Crystal; Space group; Functional; Result
K2PuHfSe4; P2/m; r2SCAN+rVV10; "minimum Hf–Se interatomic distance 2.71 Å; minimum Pu–Se interatomic distance 2.92 Å; minimum K–Se interatomic distance 3.17 Å"
Zr3PdPt2InAl2; Amm2; r²SCAN; "minimum Pd–Al interatomic distance 2.56 Å; minimum Pt–Al interatomic distance 2.68 Å; minimum Pd–In interatomic distance 2.71 Å; minimum Zr–Pt interatomic distance 2.76 Å; minimum Zr–Pd interatomic distance 2.80 Å"
Ca4RuSn; No. 15; r²SCAN; "shortest Ru–Ru bond length 2.84 Å; minimum Ca–Ru interatomic distance 2.97 Å; minimum Ca–Sn interatomic distance 3.31 Å"
Zr5Si; No. 65; r²SCAN; "minimum Zr–Si interatomic distance 2.99 Å; shortest Zr–Zr bond length 3.00 Å"
AgCd2TeO6; No. 1; r²SCAN; "minimum Te–O interatomic distance 1.91 Å; minimum Ag–O interatomic distance 2.13 Å; minimum Cd–O interatomic distance 2.17 Å"
Sr8P5Br; No. 82; r2SCAN+rVV10; "minimum Sr–P interatomic distance 2.99 Å; minimum Sr–Br interatomic distance 3.20 Å"
Sr2Pd3Si5; No. 72; r²SCAN; "minimum Pd–Si interatomic distance 2.48 Å; shortest Si–Si bond length 2.49 Å; minimum Sr–Si interatomic distance 3.18 Å"
CLYB (Cs2LiYBr6); No. 225; r2SCAN+rVV10; "minimum Li–Br interatomic distance 2.71 Å; minimum Y–Br interatomic distance 2.77 Å; minimum Cs–Br interatomic distance 3.88 Å"
SnSi2Se6; No. 15; r2SCAN+rVV10; "minimum Si–Se interatomic distance 2.27 Å; minimum Sn–Se interatomic distance 2.55 Å"
C30H8F10N4; No. 2; r2SCAN+rVV10; "minimum C–H interatomic distance 1.07 Å; minimum C–N interatomic distance 1.32 Å; minimum C–F interatomic distance 1.33 Å; shortest C–C bond length 1.35 Å"
Ba2AgIn4Sn3; No. 115; r²SCAN; "minimum In–Sn interatomic distance 2.87 Å; minimum Ag–In interatomic distance 2.91 Å; minimum Ba–Ag interatomic distance 3.77 Å"
AmSiBO5; No. 144; r²SCAN; "minimum B–O interatomic distance 1.44 Å; minimum Si–O interatomic distance 1.60 Å; minimum Am–O interatomic distance 2.32 Å"
RuPt5; No. 12; r²SCAN; "shortest Pt–Pt bond length 2.73 Å; minimum Ru–Pt interatomic distance 2.73 Å"
CsW3Br3Cl4; P-31c; r2SCAN+U+rVV10; "minimum W–Cl interatomic distance 2.50 Å; minimum W–Br interatomic distance 2.58 Å; minimum Cs–Br interatomic distance 3.56 Å; minimum Cs–Cl interatomic distance 3.77 Å"
La4Al; No. 87; r²SCAN; "shortest La–La bond length 3.32 Å; minimum La–Al interatomic distance 3.48 Å"
Ba2As6O11; No. 2; r²SCAN; "minimum As–O interatomic distance 1.69 Å; minimum Ba–O interatomic distance 2.71 Å"
Tl3Ho2TmSe6; C2/m; r2SCAN+rVV10; "minimum Tm–Se interatomic distance 2.83 Å; minimum Ho–Se interatomic distance 2.84 Å; minimum Tl–Se interatomic distance 3.28 Å"
Ho3WB7; No. 63; r²SCAN; "shortest B–B bond length 1.81 Å; minimum W–B interatomic distance 2.33 Å; minimum Ho–B interatomic distance 2.63 Å"
Mg5RhCu4; No. 123; r²SCAN; "minimum Mg–Rh interatomic distance 2.66 Å; minimum Mg–Cu interatomic distance 2.70 Å"
Rb3CaNp2O9; No. 156; r2SCAN+U; "minimum Np–O interatomic distance 1.96 Å; minimum Ca–O interatomic distance 2.33 Å; minimum Rb–O interatomic distance 3.02 Å"
Np2PH2Te; P-3m1; r²SCAN; "minimum Np–H interatomic distance 2.29 Å; minimum Np–P interatomic distance 2.88 Å; minimum H–Te interatomic distance 3.12 Å"
Cs3Pb2PaSe6; No. 12; r2SCAN+rVV10; "minimum Pa–Se interatomic distance 2.79 Å; minimum Pb–Se interatomic distance 3.07 Å; minimum Cs–Se interatomic distance 3.53 Å"
Cs2ReF7; C2/c; r²SCAN; "minimum Re–F interatomic distance 1.94 Å; minimum Cs–F interatomic distance 2.91 Å"
TiNb14Al; No. 123; r²SCAN; "shortest Nb–Nb bond length 2.82 Å; minimum Ti–Nb interatomic distance 2.85 Å; minimum Nb–Al interatomic distance 2.88 Å"